Computed values

DFT-r2SCAN run on O12 Rb4 Re2 W1 (P3̄) finished: static dielectric constant = 6.1
DFT-r2SCAN run on NiSiP (P21/c) finished: density = 4.86 g/cm³, energy above competing phases = 77 meV/atom, cohesive energy = 4.56 eV/atom, states at Fermi level = 0.10 per eV per atom
r2SCAN+rVV10 run on Ca1 Mn2 N2 (P3̄m1) finished: formation energy = -0.79 eV/atom
r2SCAN, of the electrons alone, at long wavelengths run on H1 K2 Nb1 O4 (P1) finished: refractive index = 1.917, birefringence = 0.225
DFT-HSE06 run on ZrSeS (P3m1) finished: theoretical band gap = 1.35 eV; vs observed: ZrSeS (P-3m1): band gap 1.46 eV (single crystal, n-type, approximate)
r2SCAN+rVV10 run on Bi5 La3 Mg1 (P6₃/mcm) finished: density = 9.06 g/cm³, energy above competing phases = 44 meV/atom, cohesive energy = 3.92 eV/atom, states at Fermi level = 0.58 per eV per atom
r2SCAN+rVV10 run on AgPbBr3 (R3c) finished: volume = 31.1 Å³/atom
DFT-r2SCAN run on K1 Na1 S2 Te1 (Cmc2₁) finished: net magnetic moment = 0.00 μB/atom
DFT-HSE06 run on Cl1 Cs3 F5 Rh1 (Cm) finished: theoretical band gap = 4.24 eV
r2SCAN+rVV10 run on Cs1 Na1 S4 Sb2 (P2/c) finished: theoretical least direct gap = 1.71 eV
DFT-r2SCAN run on Ga1 Li1 Pt2 (Fm3̄m) finished: density = 14.35 g/cm³, cohesive energy = 4.70 eV/atom, states at Fermi level = 0.51 per eV per atom
DFT-r2SCAN run on Al3 Ba1 In1 (I4mm) finished: theoretical band gap = 0.00 eV